DFT-PBE run on BFeNi (space group Amm2, no. 38), +1.5% uniaxial strain along [001], other dimensions held finished: mean nearest-neighbor separation = 2.140 angstrom, smallest first-neighbour distance of iron = 2.157 angstrom, maximum distance from Fe to its first-shell neighbors = 2.716 angstrom